Computed values

- CoAl6 (space group C2/m, No. 12), (001) facet, 12.7 Å film: optB88-vdW theoretical band gap 0.0 eV
- PtCo3Si4 (space group Amm2): r²SCAN density of states within about 0.4 eV of the Fermi level 0.329 states/eV per atom, spin polarisation near the Fermi level -40.21 %, largest spin moment on one atom 0.802 μB
- Ag3Zn3Sn2 (space group Pmm2), Bi substituting for Sn (site 2 of 2), 1 in 8: r²SCAN lattice constant a 4.423 Å, lattice constant b 5.832 Å, lattice constant c 5.893 Å, mean distance from the doped site to its 12 nearest neighbours 3.156 Å, change in volume per atom 1.829 %
- TiTaO4 (space group I-4m2, No. 119), (100) facet, 7.9 Å film: GGA-PBEsol work function 3.7 eV
- Sc4InAl2GaN8 (space group P2/m, No. 10): GGA-PBEsol electron effective mass 0.26 electron masses
- Zn2NCl (space group Pna21, No. 33): MACE-MPA-0 (machine-learned potential) volume 18 Å³ per atom
- zinc-blende GaAs (space group F-43m), (110) surface, 10.0 Å film: PBEsol+D3 electron affinity 4.1 eV; vs observed: electron affinity 4.07 eV (single crystal, (110) face, photoelectric threshold minus gap)
- SiC (space group C2/m), (100) surface, 5.0 Å film: r2SCAN+D3(BJ) work function 4.5 eV; vs observed: SiC (phase not stated): work function 3.5 eV (thermionic emission)
- Ga6P3Sb2As (space group C2, No. 5): r²SCAN shortest distance between two atoms 2.391 Å
- BaSr3Sn4O12 (space group Im-3m, No. 229): SevenNet-l3i5 (machine-learned potential) (remark: doubtful: the cell and its end members may not have kept one structure) energy of mixing from BaSnO3 and SrSnO3 in the Pm-3m structure 0.682 meV/atom
- trirutile MgTa2O6, (100) facet, 7.1 Å film: GGA-PBEsol electron affinity 4.9 eV
- PdNi2 (space group I4/mmm), (101) surface, 5.2 Å film: GGA-PBE mean distance to the nearest neighbour 2.461 Å, distance between the film's outermost nuclei 3.778 Å, shortest distance between two atoms 2.384 Å